DFT results

[DFT (r2SCAN)] Sc3GeS2 (P-3m1, #164), spin-orbit: if heavy: phonon-limited resistivity at 300 K along the best direction in r2SCAN, with any correction for spin-orbit coupling = 34.25 μΩ cm, ratio of the highest to the lowest resistivity by direction in r2SCAN, with any correction for spin-orbit coupling = 1.17, phonon-limited resistivity at 77 K by Ziman's formula in r2SCAN, with any correction for spin-orbit coupling = 4.10 μΩ cm, rise of the phonon-limited resistivity with temperature at 300 K in r2SCAN, with any correction for spin-orbit coupling = 0.382 % per K, Drude lifetime of the electrons at 300 K in r2SCAN, with any correction for spin-orbit coupling = 10.2 fs, plasma energy in r2SCAN, with any correction for spin-orbit coupling = 3.66 eV
[DFT (r2SCAN)] Pd6Ca2As5 (I4/mmm, #139): phonon-limited resistivity at 300 K along the best direction in r2SCAN, with any correction for spin-orbit coupling = 46.29 μΩ cm
[DFT (r2SCAN)] La3CoZn (C2/m): phonon-limited resistivity at 300 K along the best direction in r2SCAN, with any correction for spin-orbit coupling = 153.58 μΩ cm
[DFT (r2SCAN)] Pr6Ni2N (P21/c): phonon-limited resistivity at 300 K along the best direction in r2SCAN, with any correction for spin-orbit coupling = 212.99 μΩ cm
[DFT (r2SCAN)] Ti5Si (R32, #155): phonon-limited resistivity at 300 K along the best direction in r2SCAN, with any correction for spin-orbit coupling = 69.83 μΩ cm
[DFT (r2SCAN)] Pd3Mo (Pmmn, #59): phonon-limited resistivity at 300 K along the best direction in r2SCAN, with any correction for spin-orbit coupling = 7.81 μΩ cm
[DFT (r2SCAN)] hexagonal C40 titanium disilicide: phonon-limited resistivity at 300 K along the best direction in r2SCAN, with any correction for spin-orbit coupling = 12.32 μΩ cm
[DFT (r2SCAN)] BaZn3Al2 (Cmcm): phonon-limited resistivity at 300 K along the best direction in r2SCAN, with any correction for spin-orbit coupling = 27.18 μΩ cm
[DFT (r2SCAN)] V7Pd (I4/mmm): phonon-limited resistivity at 300 K along the best direction in r2SCAN, with any correction for spin-orbit coupling = 22.79 μΩ cm
[DFT (r2SCAN)] TiMoAs2 (Pmc21): phonon-limited resistivity at 300 K along the best direction in r2SCAN, with any correction for spin-orbit coupling = 60.49 μΩ cm
[DFT (r2SCAN)] GaSc4S3 (I4/mmm, #139): phonon-limited resistivity at 300 K along the best direction in r2SCAN, with any correction for spin-orbit coupling = 23.45 μΩ cm